According to LAK with a full core hole on r2SCAN geometries, an O atom (neighbours Zn at 2.03 Å (which has 5 O), In at 2.09 Å (3 O), In at 2.11 Å (5 O), Zn at 2.14 Å (4 O); 2.93 Å from the defect) at an O vacancy (charge 0; the missing O was bonded to 3 In and 1 Zn; nearest metals In at 1.2 Å, Zn at 2.1 Å, In at 2.3 Å, In at 3.1 Å and In at 3.2 Å) in amorphous In-Zn oxide (In:Zn = 1:2) (remark: such values missed their lab check; a learned potential made the glass; the structure isn't a minimum in HSE06) has a shift of the onset of the O K-edge absorption (relative to the same atom without the defect) of -0.44 eV and a shift of the centroid of the O K-edge absorption (relative to the same atom without the defect) of 0.11 eV. According to r2SCAN+rVV10//rev-vdW-DF2, the reaction CO* → C* + O* on Al/Co-terminated CoAl(110) precovered with 6.6 O per nm² (0.91 nm² cell) (remark: not checked against measurements; the energy of spin polarization is rev-vdW-DF2's; the program warned about an electronic state; the slab's lower magnetic state isn't used) has a reaction energy (each species adsorbed separately) of -0.12 eV. At the HISS level, interstitial H near the interface of HfO2 on Ge(001) (7.0 Å into the Ge from interface 1, the upper (001) face of Ge against HfO2, bonded to 2 Ge at charge +1, bonded to 1 Ge at charge -1) (remark: one site in one model; a metastable level in HSE06; the same calculation in HSE06 missed its lab check) shows a transition level above valence band of Ge (+1/0) of 0.71 eV and a transition level above valence band of Ge (0/-1) of 0.45 eV. At the r2SCAN level, the Be<sub>i</sub>–Sc<sub>Ga</sub> pair in alpha-GaN (charge +2) shows a Bader charge of Ga (mean over 2 atoms 3.8 Å from the defect's centre) of 1.59 e, a Bader charge of Ga (one atom 3.9 Å from the defect's centre) of 1.58 e and a Bader charge of N (one atom 4.5 Å from the defect's centre) of -1.61 e. At the DD-RSH-CAM level, Re on Zr's site in HfZrO4 (P21) (an ordered alloy) shows an emission width at 300 K (hole capture at charge 0) of 0.76 eV. According to RPBE on r2SCAN geometries, Y migration by the vacancy mechanism in Ti3SiC2 (P63/mmc) (on Si's site, paired with a vacancy of Si) (remark: the same calculation in r2SCAN missed its lab check) has an activation energy of diffusion at a fixed vacancy concentration of 0.99 eV. According to ωB97M-V/SMD//B3LYP-D4 with no outer waters, [Bi(NO<sub>3</sub>)(OH)(H<sub>2</sub>O)<sub>5</sub>]+ in water (distorted pentagonal bipyramidal, singlet, ligand bound by 1 O; ligand, in any protonation state: nitrate) has a Wiberg bond order from Bi to the ligand's O of 0.07, a Wiberg bond order from Bi to hydroxide of 0.71, a lowest Wiberg bond order from Bi to water of 0.21 and a highest Wiberg bond order from Bi to water of 0.26. According to r2SCAN+rVV10, a metal–ferroelectric–metal stack (P4mm PbZr<sub>0.5</sub>Ti<sub>0.5</sub>O<sub>3</sub> (001) film, NiAl (001) electrodes with Ni termination, short-circuited) (17 cation planes thick, ending in (Zr,Ti)O2, ordered alloy, CsCl-type NiAl strained to fit the film, abrupt single-domain model) (remark: this method missed its lab check; carriers spilled into the film in r2SCAN+rVV10, so barriers and fields reflect a pinned band edge, not the interface; includes any change in the interface's bonding) has a change in the electron barrier on polarization switching (pointing away from the electrode minus toward it) of 1.41 eV and an effective screening length of 0.088 Å. At the r2SCAN level, a single Br atom inserted into amorphous Ru<sub>50</sub>Ta<sub>50</sub> (in one cell, at the highest saddle of the easiest endless path, with nearby atoms Ru 2.36, Ru 2.42, Ta 2.54, Ta 2.54, Ta 2.61, Ta 2.64 Å away) (remark: a learned potential made the glass; no mode is imaginary here, as the unstable one also moves the host) shows a vibrational frequency of Br in the fixed host (lowest of three modes) of 152 cm⁻¹, a vibrational frequency of Br in the fixed host (middle of three modes) of 228 cm⁻¹ and a vibrational frequency of Br in the fixed host (highest of three modes) of 267 cm⁻¹. At the harmonic transition-state theory on RPBE//rev-vdW-DF2 level, CH<sub>3</sub>CH<sub>2</sub>I(ad) → CH<sub>2</sub>CH<sub>2</sub>I(ad) + H(ad) on Cp/Mo(110) (Cp precoverage 2.3 × 10¹⁴ cm⁻²) (1.75 nm² cell) (remark: an adsorbed state may be short-lived; the saddle is mainly another motion than the bond's breaking; further bonds break past the saddle) shows a log10 of the backward rate constant in s⁻¹ (300 °C, per site at unit coverages) of 13.0. At the r2SCAN+rVV10 level, P at the coincidence interface of Rh(111) with two sheets of graphene (most stable site, one solute atom per 0.81 nm², matched at 13:16 surface cells, rotated by 13.9°, graphene strained by -1.6% and -1.6%) (remark: an idealized interface, with no sites tried inside the graphene) shows a shortest P-Rh distance from the solute of 2.43 Å, a Bader charge of the P solute of -0.14 e, a Hirshfeld magnetic moment of the P solute of 0.00 μB and a Voronoi volume of the P solute of 15.5 Å³. According to r2SCAN ΔSCF, a Ga atom (neighbours O at 1.82, 1.90, 1.91 and 2.31 Å; H at 1.64 Å; nearest metal In at 3.02 Å; 1.64 Å from the defect) at an O vacancy holding two H (charge 0; as two H on metals; the missing O was bonded to 1 In, 1 Ga and 1 Zn; nearest metals Ga at 1.7 Å, Zn at 2.0 Å, In at 2.6 Å, Zn at 3.0 Å and In at 3.6 Å) in a-InGaZnO<sub>4</sub> at a low density of 5.24 g/cm³ (remark: not checked against measurements; a learned potential made the glass; includes a lasting rearrangement of the glass) has a core-level Ga 2p binding-energy shift (relative to its element's mean in the defect-free film) of 0.27 eV. According to HISS, Sb<sub>Ga</sub> in zinc-blende GaAs (F-43m) (net spin 0 μB at charge +2 and 1 μB at charge +1) (remark: this method missed its lab check) has a transition level above valence band (+2/+1) of 1.00 eV and a transition level below conduction band (+2/+1) of 0.72 eV. At the PBEsol level, cubic NbN (Fm-3m) (in uniaxial strain normal to (100), lateral lattice held) (remark: in r2SCAN the structure is unstable, or nearly so, even before it's strained) shows a true tensile stress (at 1.2% tensile strain) of 8.11 GPa, a true tensile stress (at 3% tensile strain) of 17.6 GPa, a true tensile stress (at 6% tensile strain) of 28.2 GPa, a true tensile stress (at 9% tensile strain) of 33.7 GPa, a true tensile stress (at 12% tensile strain) of 36.2 GPa and a true tensile stress (at 15% tensile strain) of 36.5 GPa. According to PW6B95-D3(BJ)//ωB97X-D3(BJ), the reactant complex of the gas-phase abstraction Cu(dmap)2 + CH3 → Cu(CH3N(CH3)CHCH(CH3)O)(dmap) + CH4 (singlet; dmap: 1-dimethylamino-2-propoxide) (remark: not checked against measurements) has an enthalpy at 298 K relative to the separated reactants of -35.9 kJ/mol. At the rev-vdW-DF2 level, the reaction Al(dmap)I* → Al(dmap)* + I* on Al/Cu-terminated θ-CuAl2(101) (dmap: 1-dimethylamino-2-propoxide) shows a Al-I distance in the transition state (breaking bond) of 3.40 Å, a magnitude of the transition state's imaginary frequency (rigid slab) of 49 cm-1, a net Bader charge on the adsorbate in the transition state of -0.20 e and a zero-point correction to the forward barrier of -0.02 eV. According to r2SCAN+rVV10, WCl5 adsorbed on hydroxylated monoclinic HfO2(001), with 7.6 bridging OH per nm² (coverage 0.95 per nm², intact) (remark: a bond of the surface opens) has a deformation energy of the surface of 2.99 eV, a deformation energy of the adsorbate of 1.91 eV, an interaction energy of the deformed adsorbate and surface of -7.65 eV, a nonlocal dispersion term of the adsorption energy of -0.66 eV, a zero-point energy change on adsorption of 0.03 eV and a highest harmonic wavenumber of the adsorbate of 386 cm-1. According to transition-state theory on HSE06-D3(BJ)//r2SCAN+rVV10 with a ωB97M-V cluster correction, the reaction SiH3* → SiH2* + H* (decomposition of an adsorbed fragment; the group's H moves to a surface C atom that is two bonds from its site) at two neighbouring top atoms (C-SiH3 and bare C) on otherwise H-covered diamond(111) (0.88 nm² cell) (remark: r2SCAN+rVV10 missed its lab check on barriers) has a log10 of the rate constant of crossing the barrier in s⁻¹ (700 °C) of 9.7, a log10 of the rate constant of crossing the barrier in s⁻¹ (900 °C) of 10.2 and a log10 of the rate constant of crossing the barrier in s⁻¹ (1100 °C) of 10.6. At the B3LYP-D4/C-PCM level, the third intermediate (INT3) in the aqueous cleavage of the Si-N bond of Si(NHSiH<sub>3</sub>)<sub>2</sub>(NH<sub>2</sub>)-NHSiH<sub>3</sub>, a silicon nitride cluster model, by the H<sub>2</sub>F<sub>3</sub>⁻ anion (3 further explicit waters, etchant at 1 mol/L, associative path; at this point: adduct) shows a Si-N distance (bond to the leaving group) of 1.844 Å, a Si-F distance (new bond) of 1.743 Å and an angle between the new bond and the bond to the leaving group of 89 degrees. At the DD-r2SCAN level, Ge on Si's site next to interstitial Na in α-quartz SiO2 (P3221) (net spin 0 μB at charge +1 and 1 μB at charge 0, in a metastable form at charge +1) (remark: one charge is never the lowest (negative U); from an extrapolated curve; such values missed their lab check) shows a relaxation energy (charge 0, from the geometry of charge +1) of 2.96 eV. At the LC-ωPBE-D3(BJ)/SMD//B3LYP-D4 level, the F⁻-mediated oxidation of the Si-Si linkage of cluster SiF<sub>3</sub>-SiH<sub>3</sub> (silicon model) by H<sub>2</sub>O<sub>2</sub> in H2O (3 further explicit waters, etchant at 1 mol/L, its parts already together, multistep oxidation) (remark: this method missed its lab check; no saddle was found, so a constrained structure stands in for it) shows a Gibbs energy of the first transition state relative to the separated reactants (Si-F forms, 25 °C) of 27.0 kJ/mol. At the r2SCAN+rVV10 level, the band of the skeletal bend at CH bonded to two C and Ru (the 3rd highest in wavenumber of 3 such; 3 modes per cell) at the reacting site after the step RuCp2 → Ru(C5H5)* + C5H5* on bare Ru(0001) surface (1.0 nm² cell) (remark: the product may have lower forms) shows a share of the named motion in the band of 73 %. At the r2SCAN+rVV10 level, Sn-doped polar orthorhombic ZrO<sub>2</sub> (Pca2₁) with Sn on 6.25% of cation sites ((111) film at 0% biaxial strain, one quasi-random Zr30Sn2O64 cell) (remark: not checked against measurements) shows a mean static permittivity (at fixed strain) of 24.9, a static permittivity normal to the film (at fixed strain) of 24.4, a mean optical permittivity of 5.03, a static permittivity along the long axis a (at fixed strain) of 20.8, a static permittivity along b (at fixed strain) of 26.3 and a static permittivity along the polar axis c (at fixed strain) of 27.6. According to r2SCAN, V_Si near the polar-face nitrided SiO<sub>2</sub>–4H-SiC interface (3.2 Å into the 4H-SiC from interface 1, the Si face, (0001), of 4H-SiC against nitrided SiO2, at a site bonded to 4 C, Fermi level at the VBM of 4H-SiC, against Si) (remark: one site in one model; the defect moves or rebonds away from this site; a broken-symmetry spin state; not checked against measurements) has a formation energy (charge 0) of 6.81 eV.